DFT results

| crystal | symmetry | measured | theory | remark | result |
|---|---|---|---|---|---|
| α-tungsten monocarbide | - | mean surface energy 2.8 J/m² | r²SCAN+rVV10 | - | degree of elongation of the equilibrium particle shape 1.19; particle flatness (Wulff model) 1; fractional area of the dominant set of symmetry-equivalent faces on the Wulff polyhedron 32 %; average surface energy of the equilibrium crystal shape 4.45 J/m2; formation energy E_f of 5 nm NPs 0.153 eV per atom; equilibrium crystal shape (ECS) sphericity Ψ 0.96 |
| O8 P2 Rb1 Ta1 | C2/m, #12 | - | r²SCAN+rVV10 | - | degree of elongation of the equilibrium particle shape 1.09; particle flatness (Wulff model) 2.763; fractional area of the dominant set of symmetry-equivalent faces on the Wulff polyhedron 47 %; average surface energy of the equilibrium crystal shape 0.61 J/m2; formation energy E_f of 5 nm NPs -2.610 eV per atom; equilibrium crystal shape (ECS) sphericity Ψ 0.76 |
| SbTeSe4 | P2/m | - | r²SCAN+rVV10 | with most of the surface rearranged | degree of elongation of the equilibrium particle shape 1.15; particle flatness (Wulff model) 1.78; fractional area of the dominant set of symmetry-equivalent faces on the Wulff polyhedron 39 %; average surface energy of the equilibrium crystal shape 0.284 J/m2; formation energy E_f of 5 nm NPs -0.022 eV per atom; equilibrium crystal shape (ECS) sphericity Ψ 0.86 |
| Zr2S3 | Fddd | - | r2SCAN | - | degree of elongation of the equilibrium particle shape 1.08; particle flatness (Wulff model) 1; fractional area of the dominant set of symmetry-equivalent faces on the Wulff polyhedron 51 %; average surface energy of the equilibrium crystal shape 0.609 J/m2; formation energy E_f of 5 nm NPs -1.756 eV per atom; equilibrium crystal shape (ECS) sphericity Ψ 0.87 |
| Ba2 Mo1 O4 | I4/mmm, #139 | - | r2SCAN | - | degree of elongation of the equilibrium particle shape 1; particle flatness (Wulff model) 1.77; fractional area of the dominant set of symmetry-equivalent faces on the Wulff polyhedron 48 %; average surface energy of the equilibrium crystal shape 0.79 J/m2; formation energy E_f of 5 nm NPs -2.594 eV per atom; equilibrium crystal shape (ECS) sphericity Ψ 0.83 |
| Ni2B | I4/mcm | - | r2SCAN | - | degree of elongation of the equilibrium particle shape 1; particle flatness (Wulff model) 1; average surface energy of the equilibrium crystal shape 2.464 J/m2; formation energy E_f of 5 nm NPs -0.125 eV per atom; equilibrium crystal shape (ECS) sphericity Ψ 0.96 |
| Nb1 Si1 | Cmcm, #63 | - | r²SCAN+rVV10 | - | degree of elongation of the equilibrium particle shape 1.19; particle flatness (Wulff model) 1.05; fractional area of the dominant set of symmetry-equivalent faces on the Wulff polyhedron 78 %; average surface energy of the equilibrium crystal shape 1.737 J/m2; formation energy E_f of 5 nm NPs -0.398 eV per atom; equilibrium crystal shape (ECS) sphericity Ψ 0.87 |
| Bi2 Ge2 S5 | P-3m1, #164 | - | vdW-DF-cx | - | degree of elongation of the equilibrium particle shape 1; particle flatness (Wulff model) 2.79; fractional area of the dominant set of symmetry-equivalent faces on the Wulff polyhedron 56 %; average surface energy of the equilibrium crystal shape 0.29 J/m2; formation energy E_f of 5 nm NPs -0.279 eV per atom; equilibrium crystal shape (ECS) sphericity Ψ 0.76 |
| N4 Sc1 Zr5 | C2/m, #12 | - | r2SCAN | - | degree of elongation of the equilibrium particle shape 1.01; particle flatness (Wulff model) 1.03; fractional area of the dominant set of symmetry-equivalent faces on the Wulff polyhedron 59 %; average surface energy of the equilibrium crystal shape 1.59 J/m2; formation energy E_f of 5 nm NPs -1.396 eV per atom; equilibrium crystal shape (ECS) sphericity Ψ 0.83 |
| B2 Fe5 Y1 | Immm, #71 | - | r2SCAN | - | degree of elongation of the equilibrium particle shape 1; particle flatness (Wulff model) 1.02; fractional area of the dominant set of symmetry-equivalent faces on the Wulff polyhedron 30 %; average surface energy of the equilibrium crystal shape 2.34 J/m2; formation energy E_f of 5 nm NPs -0.001 eV per atom; equilibrium crystal shape (ECS) sphericity Ψ 0.96 |
| Ag1 Mg3 Se4 | Pm-3m, #221 | - | r²SCAN+rVV10 | - | degree of elongation of the equilibrium particle shape 1; particle flatness (Wulff model) 1; average surface energy of the equilibrium crystal shape 0.528 J/m2; formation energy E_f of 5 nm NPs -1.020 eV per atom |
| Al1 Mo4 V5 | P4/mmm, #123 | - | r2SCAN | - | degree of elongation of the equilibrium particle shape 1; particle flatness (Wulff model) 1.23; average surface energy of the equilibrium crystal shape 2.609 J/m2; formation energy E_f of 5 nm NPs 0.142 eV per atom; equilibrium crystal shape (ECS) sphericity Ψ 0.93 |